Simulation summary

C trapped at a vacancy in hexagonal Re [P6₃/mmc] (nearest neighbors of C: 5 Re) was studied in r2SCAN, where its shortest C-Re distance equals 2.02 Å and its distance of C from the nearest ideal Re site (a vacated one) equals 1.75 Å.